Calculated properties

- gaseous Se(SH)2⁺, doublet, cation of: bis(sulfanyl)selenium: ωB97X-D3(BJ) ZPVE 0.539 eV, harmonic wavenumber of the lowest-frequency vibration 120 1/cm, highest harmonic vibrational frequency 2713 1/cm
- second intermediate in the aqueous cleavage of the Si-O bond of Si(OSiH3)2F-OSiH3 (a cluster model of SiO2) by H2O2 (keeping its O-O bond), 3 further explicit waters, etchant at 1 mol/L, associative path; at this point: adduct: ωB97M-V/SMD//B3LYP-D4 WBI of the Si–O bond to the leaving group 0.41, intrinsic atomic orbital (IAO) charge on the Si center 1.90 e, IAO-derived partial atomic charge on the O being displaced -0.86 e
- hydrogen transfer from adsorbed SiH₂ to the Si-terminated (10-11) surface of hexagonal MoSi₂ to form adsorbed SiH: RPBE//rev-vdW-DF2 (remark: no saddle was found on the path) activation energy along the proposed path, from the adsorbed reactant 0.00 eV
- β-Si₃N₄ (0001) with surface densities of 6.0 nm⁻² for NH₂ and 6.0 nm⁻² for NH, Cl atom (in Cl4W; bonded to W; one of 4 alike) of the adsorbed product of the step N-H* + WCl5 → N-WCl4* + HCl, coverage = 0.67/nm2: r²SCAN ΔSCF on r²SCAN+rVV10 geometries (remark: not checked against measurements; the product may have lower forms) Cl 2p3/2 core-level shift with respect to H-bound Cl in gaseous HCl -5.39 eV, initial-state term of ΔEB(Cl 2p3/2) relative to Cl attached to H in HCl gas -2.72 eV, electronic relaxation part of the chlorine 2p3/2 XPS shift, referenced to Cl attached to H in HCl vapour -2.67 eV
- aqueous [SbF3(OH)3]⁻, octahedral, singlet: B3LYP-D4/C-PCM with 12 explicit outer waters average antimony–fluorine bond length 1.983 Å, average Sb–O distance to the hydroxo ligands 1.969 Å, number of H-bonds donated to outer-shell waters 3, number of H-bonds accepted by the solute from the outer waters 7
- AlCl₃ + HI → AlCl₂I + HCl (gas-phase protonolysis): transition-state theory with Eckart tunneling on ωB97M-V//ωB97X-D3(BJ) (remark: this method missed its lab check on rates) log10 of the per-collision reaction probability at 100 °C in the high-pressure limit -4.5, log10 of the per-collision reaction probability at 200 °C in the high-pressure limit -4.3, log10 of the per-collision reaction probability at 300 °C in the high-pressure limit -4.2, log10 of the per-collision reaction probability at 400 °C in the high-pressure limit -4.0
- amorphous gallium zinc oxide with an atomic Ga:Zn ratio of 1:1, O atom (bonded to 2 Ga and 1 Zn; 2.99 Å from the defect) at an O vacancy (charge 0; the missing O was bonded to 2 Ga and 1 Zn; nearest metals Zn at 1.6 Å, Ga at 1.6 Å, Ga at 2.7 Å, Zn at 3.7 Å and Ga at 3.7 Å): HSE06 on r²SCAN geometries (remark: such values missed their lab check; a learned potential made the glass) ¹⁷O quadrupolar coupling constant C_Q 6.11 MHz
- w-AlN(0001) capacitor (Cu(001) electrodes, shorted, V = 0), monodomain ferroelectric 8 cation layers thick, fcc Cu constrained to its in-plane lattice, abrupt interfaces: RPBE on r²SCAN+rVV10 geometries (remark: the same calculation in r2SCAN+rVV10 missed its lab check; the electrode is strained by up to 6.4%; includes any change in the interface's bonding) change in the interfacial barrier EC − EF on ferroelectric switching (P away from minus toward the electrode) 0.81 eV
- rutile-type TiO₂ with 1 Ge substituted for Ti per 8 formula units, monodomain P-1 phase in a (101) film epitaxially constrained to the IrO₂ lattice, referred to ideal rutile axes, fixed strain, T = 0 K: DFT-PBEsol (remark: the same calculation in r2SCAN+rVV10 missed its lab check; undoped rutile TiO2 comes out much too soft) out-of-plane dielectric constant between fields of ±1 MV/cm 158, P(1 MV/cm) − P(0) along the film normal 13.89 μC/cm2, volumetric energy storage density (ESD) at 1 MV/cm applied across the film thickness 6.55 J/cm³
- In-Ga-Zn oxide (amorphous, 1:4:1 metal atomic ratio), Ga atom (bonded to 4 O; 3.15 Å from the defect) at interstitial H (charge -1; as H on metal; nearest metals Ga at 1.6 Å, Ga at 2.9 Å, Ga at 3.1 Å, In at 3.2 Å and In at 3.2 Å): HSE06 on r²SCAN geometries (remark: such values missed their lab check; a learned potential made the glass; usually not the lowest form at this charge; includes a lasting rearrangement of the glass) ⁷¹Ga C_Q 11.4 MHz
- (101) surface of α-cristobalite SiO₂ with a single-silanol density of 4.9 nm⁻², surface O atom (bonded to Si, and to V of the adsorbate; 0.1 Å above the adsorbate-free surface's top heavy atom) beside the adsorbed product of the step O-H* + VOCl3 → O-VOCl2* + HCl, coverage = 0.61/nm2: HSE06 ΔSCF on r²SCAN+rVV10 geometries (remark: its lab check passed, but had no case like this; the product may have lower forms) EB(O 1s) (adsorbate-free surface E_vac = 0, calibrated to one experimental line) 537.94 eV, ΔBE(O 1s) vs. the substrate peak -0.01 eV
- dysprosium-doped GaN, hexagonal BN-like polymorph with planarity enforced, 16.7% cation-site doping, relaxed lattice parameters and positions (zero stress), one Ga₄₀Dy₈N₄₈ SQS, no configurational averaging: DFT-PBEsol (remark: not checked against measurements) lattice constant a 3.427 Å, lattice constant c 4.741 Å
- gaseous NbO, name: niobium monoxide: binary-encounter-Bethe (BEB) theory on Hartree-Fock orbitals with an ωB97M-V threshold (remark: not checked against measurements; Hartree-Fock's electronic state may differ from DFT's) Maxwell-averaged electron ionisation rate coefficient ⟨σv⟩ at Te = 2 eV 9.3e-16 m³/s, Maxwell-averaged electron ionisation rate coefficient ⟨σv⟩ at Te = 3 eV 4.4e-15 m³/s, Maxwell-averaged electron ionisation rate coefficient ⟨σv⟩ at Te = 5 eV 1.8e-14 m³/s, Maxwell-averaged electron ionisation rate coefficient ⟨σv⟩ at Te = 10 eV 6.6e-14 m³/s
- dicobalt hexacarbonyl tert-butylacetylene adsorbed on bare AlN(10-10), adsorbed without dissociation, 0.59/nm²: rev-vdW-DF2//r²SCAN+rVV10 (remark: not checked against measurements; at best metastable, as a reacted form is lower in r2SCAN+rVV10) adsorption energy E_ads (negative = exothermic) -5.06 eV
- Ge, lead at a substitutional site, atoms exchanged with reservoirs of the pure elements: DFT-HSE06 (remark: an unsure finite-size correction; not checked against measurements) formation energy with the Fermi level at midgap 0.99 eV, energetically most favorable charge state, Fermi level halfway between VBM and CBM 0.00 e, formation energy in the 0 charge state with the Fermi level at the valence band maximum 0.99 eV
- the aqueous conversion of [Fe(C6H5O3)(H2O)4]²⁺ (octahedral, sextet, ligand bound by 1 carbonyl O and 1 phenolic O) to [Fe(C6H6O3)(OH)(H2O)4]²⁺ (octahedral, sextet, ligand bound by 1 phenolic O, protonated at carbonyl O), balanced by liquid water; ligand, in any protonation state: maltolate: ωB97M-V/SMD//B3LYP-D4 with no outer waters (remark: not checked against measurements) standard Gibbs free energy change at 25 °C 27.8 kJ/mol
- initially bare Al(100), after adsorbing 3.1 Cl per nm², reaction 1/2 Cl2(g) → Cl(surface), 1.27 nm² cell: RPBE//r²SCAN+rVV10 (remark: r2SCAN+rVV10 missed its lab check; a rebuilt layer, which a real surface needn't reach) coverage-averaged reaction energy, 0 → this coverage -1.96 eV, average ΔE of reaction over the coverage range from 0.8 per nm² to the present coverage -2.03 eV
- bare W(100) surface, one impact of a neutral 8 eV He atom, normal incidence, impact parameters 1.46 and 1.59 Å to two top-layer W atoms, slab at 0 K, depth measured from the topmost host atom, positive inward: r²SCAN molecular dynamics (remark: one trajectory, not a mean) potential energy change at 95.2 fs 0.47 eV
- thermal ALD of Ir on Ir(111) using Ir(Me-amd)(CO)₂ and CH₃OH, doses: 10 Pa for 2 s then 100 Pa for 10 s, with 5 s purges, Me-amd: N,N'-dimethylacetamidinate: a mean-field microkinetic model on r²SCAN+rVV10//rev-vdW-DF2 (worse than guessing on published processes) (remark: this model missed its lab check; the model has no sink for the precursor's carbon, so any that stays limits growth; no growth of Ir, with solid C favoured; that may be false, as this functional puts deposition too far uphill; not yet steady) net GPC (Ir, 100 °C) 0.0075 atoms/nm², net GPC (Ir, 200 °C) 0.13 atoms/nm²
- amorphous Ta₂O₅ with 4.7×10¹⁴ OH/cm², reaction [C4H9O3P]H* + Hf(NMe2)4 → [C4H9O3P]Hf(NMe2)3* + HNMe2 (Hf(NMe2)4 = tetrakis(dimethylamido)hafnium) at a full inhibitor layer of butylphosphonic acid (bound by BuPO3H2 + OH* → PC4H10O3* + H2O; 4.7 per nm²), 1.27 nm² supercell: optB88-vdW//r²SCAN+rVV10 (remark: not checked against measurements; an unconfirmed saddle; one patch of a glass that a learned potential made; the slab has a lower form) apparent activation energy relative to the separated reactants 0.01 eV, transition-state energy relative to the adsorbed state 1.00 eV
- Y-substituted anatase TiO₂ with 2 Y on the Ti sublattice and 1 vacancy on the O sublattice per 16 f.u., most stable arrangement identified, P1 cell fully relaxed at 0 GPa: r²SCAN+rVV10 (remark: not checked against measurements; the anatase cell is probably only metastable) average distance from Y to its bonded neighbors 2.207 Å, effective coordination number (ECN) of yttrium 5.7, average distance from Ti to its bonded neighbors 1.934 Å, effective coordination number (ECN) of titanium 5.6
- a free-standing (011) film of 5 cation layers cut from polar orthorhombic (Pmn21) HfO2, indexed on a 3.4 × 5.1 × 3.8 Å cell, with 4 H2O taken up on each face per 43 Å² cell, faces named by its polarization as cut: r²SCAN+rVV10 (remark: not checked against measurements; the film left that phase as it relaxed, and what it became depends on the search) mean metal–OH distance for OH bonded to 2 metal atoms at the positive polar face 2.23 Å, avg. Bader partial charge of OH (bound to 2 cations, positive polar surface) -0.70 e, mean Bader charge of H2O bound to no cations (at the polarization's positive face) 0.00 e, average M–H₂O bond length for H₂O attached to 1 metal center at the P+ surface 2.30 Å, mean Bader charge on H₂O bonded to 1 cation at the positive polar face 0.02 e
- CCHCHCHCCHC* fragmentation step giving CCHCHCHC* + CHC* on an Ni(111) slab: harmonic transition-state theory on rev-vdW-DF2 (remark: this method missed its lab check on barriers) log10(k1/s⁻¹), forward step, T = 200 °C 4.8, log10(k1/s⁻¹), forward step, T = 300 °C 6.4, log10(k1/s⁻¹), forward step, T = 400 °C 7.5, log10 of the reverse rate constant in s⁻¹ at 300 °C, per site at unit coverages 2.9
- bare Ru(0001), reaction HfCp(NMe2)3 → C11H22HfN3* + H* (by C-H scission; HfCp(NMe2)3 = (cyclopentadienyl)tris(dimethylamido)hafnium) at a full inhibitor layer of iodoethane (bound by EtI → C2H4* + I* + ½ H2; 2.5 per nm²), less one molecule per cell,, 1.57 nm² cell, gas at 10 Pa: transition-state theory on rev-vdW-DF2//r²SCAN+rVV10 (remark: not checked against measurements; with estimated vibrations) activation energy for reaction out of the adsorbed state from the Arrhenius equation at 250 °C 0.96 eV, log10 of the rate constant from the adsorbed state in s⁻¹ at 250 °C 3.9, log10 of the back-reaction rate constant in s⁻¹ at 250 °C 7.4, log10 of the fraction of impinging molecules that react at 250 °C -1.9
- gas-phase reaction InH2(NiPr2) → InH2(NHiPr) + propene: r²SCAN-D4//PBE0-D3(BJ) (remark: not checked against measurements) enthalpy of activation at 298 K (one step) 246.7 kJ/mol
- InF3(01-12), reaction InCl2* + F* → In vacancy + InFCl2(g) at a top In atom (originally bonded to 6 F), 1.17 nm² cell: HSE06-D3(BJ)//r²SCAN+rVV10 (remark: not checked against measurements; a state may be metastable) energy required for desorption of the etch product 3.97 eV
- regular Al-O bond near the interface of Al2O3 on Al0.25Ga0.75N(0001), 1.6 Å into the amorphous Al2O3 from interface 1, the Ga face, (0001), of Al0.25Ga0.75N against Al2O3, total charge 0, reaction: Al-O + H2 → Al-H + H-O: RPBE (remark: one path at one site in one model; the end is hardly a minimum; not checked against measurements) back-reaction barrier, Eb,rev 0.00 eV, energy change of the reaction (products minus reactants) 0.49 eV
- amorphous In-Ga-Zn oxide (In:Ga:Zn = 1:1:2), metal with the most spin at an O vacancy (charge +1): LAK on r²SCAN geometries (remark: not checked against measurements; a learned potential made the glass; the isotropic part lacks core polarization; such forms are almost never the stable ones; some sites may ionize in a larger cell) isotropic ¹¹⁵In hyperfine coupling (mean over 15 sites where that is In) 3137 MHz, ¹¹⁵In contact hyperfine constant (min over sites where that atom is In, N = 15) 1192 MHz, isotropic hyperfine coupling constant (hfcc) of indium-115, maximum for the 15 sites in which that atom is indium 5407 MHz, scatter (1σ) of the isotropic ¹¹⁵In hyperfine coupling (over 15 sites where that is In) 1293 MHz, isotropic ¹¹⁵In hyperfine coupling (mean over the 9 sites where it's bonded to 4 O) 3265 MHz, isotropic ¹¹⁵In hyperfine coupling (mean over the 3 sites where it's bonded to 5 O) 1698 MHz
- wurtzite-type ZnO with magnesium substituted on 16.7% of the cation sites, (0001) film, 0% epitaxial strain, one Zn₄₀Mg₈O₄₈ SQS supercell: r²SCAN+rVV10 cell volume per cation 23.42 Å^3, lattice parameter ratio c/a 1.603, internal parameter u averaged over the cell 0.3812, (σxx + σyy)/2 with z along the plane normal, tensile positive 0.0 GPa
- amorphous In-Ga-Zn oxide (In:Ga:Zn = 1:3:6), O atom (neighbours Ga at 1.89 Å (which has 5 O), Zn at 1.98 Å (4 O), In at 2.11 Å (6 O), Zn at 2.48 Å (6 O)), defect-free, quenched sample 4, 1 eV broadening, energy scale calibrated to ZnO's measured peak: r²SCAN with half a core hole (remark: such values missed their lab check; a learned potential made the glass) photon energy at which the O K-edge absorption cross section first reaches 0.25 Mb 532.36 eV, center of mass of the O K-edge XAS spectrum between 528 and 548 eV 538.72 eV, E_peak (O K-edge XAS, peak 1 of 3) 534.6 eV, E_peak (O K-edge XAS, 2nd of 3 peaks) 537.1 eV, energy of the 3rd of 3 absorption maxima at the oxygen K edge 540.5 eV
- polar orthorhombic (Pca21) Hf0.5Zr0.5O2 with Al on 12.5% of the cation sites and F on 6.25% of the anion sites, stress-free, one quasi-random Hf14Zr14Al4O60F4 cell: r²SCAN+rVV10 (remark: a more distorted form of the stress-free polar phase is lower) cell volume per cation 33.22 Å^3, mean polar displacement of the anions from their fluorite sites 0.195 Å
- surface reaction Rh(CH₂CHCH₂)₃(ads) + O(ads) → Rh(CH₂CHCH₂)₂(CH₂CHCH)(ads) + OH(ads) on Rh(111) bearing 5.1 preadsorbed O per nm², surface cell area 1.57 nm²: r²SCAN+rVV10//rev-vdW-DF2 (remark: the same calculation in rev-vdW-DF2 missed its lab check on clean surfaces' barriers; the slab's lower magnetic state isn't used; the clean surface's cell may differ in width) coverage-induced shift of the transition-state energy from its clean-surface value, both relative to the gas phase 0.40 eV